Simulation summary

Crystal & Space group & System & Functional & E$_{vac}$ − E$_{VBM}$ [eV] \\
\hline
Cd$_{3}$HgS$_{3}$Se (010) surface & Cm & thickness t = 4.2 Å & vdW-DF2 & 6.2 \\